DFT results

| Compound | Symmetry | Case | Theory | Remark | Average outward breathing displacement of the defect's nearest neighbours [Å] | Greatest distance moved by any host atom [Å] |
|---|---|---|---|---|---|---|
| NaLiTaNbO6 | R3 | neutral Li on the Na site (LiNa), 40 atoms per supercell | GGA-PBEsol | - | -0.079 | 0.134 |
| BaCuGaP2 | I-4m2 | neutral Ga on the Cu site (GaCu), 25 atoms per supercell | GGA-PBEsol | - | -0.030 | 0.149 |
| In3AlN3Sb | Pmm2 | neutral Sb on the Al site (SbAl), 32 atoms per supercell | GGA-PBEsol | - | 0.483 | 0.495 |
| Pt3TeSe5 | Cm | neutral Te-on-Pt antisite (next to 5 Se and 1 Te), 27-atom cell | PBE+D3(BJ) | - | 0.232 | 0.275 |
| TiHfCN | R3m | neutral N on the C site (NC), 28 atoms per supercell | r²SCAN | - | 0.017 | 0.031 |
| YLu2F9 | P-3m1 | neutral Lu vacancy defect (VLu), 36 atoms per supercell | GGA-PBEsol | - | 0.084 | 1.594 |
| GeSi2O6 | C2 | neutral Ge on the Si site (GeSi), 36 atoms per supercell | GGA-PBEsol | - | 0.113 | 0.178 |
| MgCaO2 | R-3m | neutral Mg vacancy defect (VMg), 28 atoms per supercell | GGA-PBEsol | - | 0.201 | 0.215 |
| Ba3BAsO3 | P63/mmc | neutral B-on-As antisite, 32-atom cell | GGA-PBE | - | -0.066 | 0.154 |
| ordered Mg0.5Zn0.5O | P3m1 | neutral Zn vacancy defect (VZn), (0001)-oriented, in-plane biaxial strain of +1.5%, supercell size 36 atoms | DFT-LDA | - | 0.277 | 0.569 |
| ScSi2TaO8 | I-4m2 | neutral Si vacancy defect (VSi) (site 1 of 2), 36 atoms per supercell | GGA-PBE | - | -0.281 | 0.612 |
| MnP-type PdSi | Pnma | neutral Si vacancy defect (VSi), 32 atoms per supercell | GGA-PBEsol | - | -0.001 | 0.099 |
| GaAl2P2As | Imm2 | neutral As on the P site (AsP), 30 atoms per supercell | GGA-PBEsol | - | 0.064 | 0.068 |
| VWMo2Si8 | I-4m2 | neutral Si vacancy (next to 3 Mo, 5 Si and 2 W), 24-atom cell | GGA-PBE | - | -0.009 | 0.129 |
| Sn2S3Te | Ima2 | neutral S vacancy (site 1 of 2), 24-atom cell | GGA-PBE | - | 0.154 | 0.554 |
| 2H-MoS2 | - | neutral Mo vacancy defect (VMo), (0001)-oriented, in-plane biaxial strain of +2.4%, supercell size 24 atoms | PBE+D3(BJ) | - | 0.020 | 0.048 |
| TiTaSi2 | P-6m2 | neutral Ta vacancy defect (VTa), 36 atoms per supercell | r²SCAN | - | -0.100 | 0.160 |
| SrCaAl2O6 | P4/mmm | neutral Al vacancy defect (VAl), 30 atoms per supercell | GGA-PBE | - | 0.262 | 0.797 |
| MnFeNi | P3m1 | neutral Fe on the Mn site (FeMn), 27 atoms per supercell | GGA-PBEsol | doubtful | 0.004 | 0.019 |
| IrRhPt6 | P-6m2 | neutral Pt vacancy defect (VPt) (site 1 of 2), 24 atoms per supercell | r²SCAN | doubtful: the cells may differ in a second way, such as a distortion that only some of them made, so their differences needn't come from the stated change | -0.050 | 0.412 |
| ScZrCu2 | P4/mmm | neutral Zr vacancy, 32-atom cell | GGA-PBEsol | - | -0.013 | 0.170 |
| Ba2ZnO3 | C2/c | neutral O vacancy defect (VO) (site 3 of 4), 24 atoms per supercell | GGA-PBEsol | - | -0.255 | 0.306 |
| Co2ZrSi2 | I4/mmm | neutral Si on the Zr site (SiZr), 25 atoms per supercell | GGA-PBEsol | - | 0.001 | 0.061 |
| CuPt-type GaAs0.5Sb0.5 | - | neutral Sb on the As site (SbAs), 28 atoms per supercell | GGA-PBEsol | - | 0.137 | 0.151 |